{"formula": "MgZnO2", "sg": "C222", "case": "indium on the zinc site (site 2 of 2), substitution level 1/12", "xc": "DFT (r2SCAN)", "substitution energy E_sub [eV]": 1.34}
{"formula": "Ta3TiV2C6", "sg": "P3m1", "case": "boron on the carbon site (site 2 of 6), substitution level 1/24", "xc": "r2SCAN+rVV10", "remark": "doubtful: the cells may differ in a second way, such as a distortion that only some of them made, so their differences needn't come from the stated change", "substitution energy E_sub [eV]": 0.61}